Task: estimate the ωB97M-V//r2SCAN+rVV10 with a CCSD(T) cluster correction result for the etch step (*N)2(*NH)SiH + HF(g) + H2O(g) → (*N)2(*NH)SiF + H2(g) + H2O(g) (HF replacing H, with H2O as the proton's relay) on β-Si3N4(0001) with 6.0 Si-H and 6.0 NH per nm² (1.50 nm² supercell) (remark: r2SCAN+rVV10 missed its lab check on barriers).
Answer: activation barrier (from the adsorbed state) 1.89 eV, transition-state energy (relative to the separated reactants) 1.02 eV and reverse barrier (from the adsorbed products) 2.96 eV

Q: What does ωB97M-V//r2SCAN+rVV10 give for the reaction O-H* + SiHCl3 → O-SiCl3* + H2 on amorphous SiO$_{2}$ surface with an OH density of 4.1 nm⁻² (surface cell area 1.45 nm²) (remark: r2SCAN+rVV10 missed its lab check on barriers; one patch of a glass that a learned potential made; the slab has a lower form)?
A: The activation barrier (from the adsorbed state) is 1.40 eV and the transition-state energy (relative to the separated reactants) is 0.72 eV.

Q: What does HSE06-D3(BJ)//r2SCAN+rVV10 give for the reaction SiH2* → Si* + H2(g) (elimination from an adsorbed fragment; the group's H leaves with one of its own H atoms) bridging the two atoms of one dimer (Ge and Ge) on hydrogen-passivated (2×1) reconstruction of the germanium (001) surface, outside the reaction site (2.56 nm² supercell) (remark: not checked against measurements; a higher saddle may lie on the way; the saddle covers only part of the step)?
A: The activation barrier is 1.73 eV and the reverse barrier (from the adsorbed products) is 0.32 eV.

Task: estimate the ωB97M-V//r2SCAN+rVV10 result for the etch step (*Si)2(*SiH)GeF + HF(g) + H2O(g) → (*Si)(*SiH)GeF2 + *SiH + H2O(g) (HF breaking the Ge-Si back bond, with H2O as the proton's relay; Ge in place of the reacting Si atom) on Si(100)-(2×1) surface with every surface dimer terminated by one H per atom (1.18 nm² supercell) (remark: r2SCAN+rVV10 missed its lab check on barriers).
Answer: activation barrier (from the adsorbed state) 2.12 eV, transition-state energy (relative to the separated reactants) 1.13 eV and reverse barrier (from the adsorbed products) 1.65 eV